Computed values

Calculations on CuSrO6I (P312) (uniaxially strained by +0.75% along [1-100]) with PBEsol+DMFT yield a largest lasting moment of a d shell in the paramagnet of 1.574 μB and a largest instantaneous moment of a d shell of 1.666 μB.
With HSE06, we obtain for the strontium magnesium silicide Sr7MgSi4 (P-43m) a mean electron effective mass of 0.88 m_e.
With PBEsol, we obtain for WPt4Al3 intermetallic (P4/mmm) (remark: doubtful: two programs disagree under PBEsol) an elastic constant C12 of 135.8 GPa.
Calculations on IrIn2 intermetallic (I4/mcm) with PBEsol (remark: without LO-TO splitting) yield a highest zone-center phonon frequency of 203 cm-1.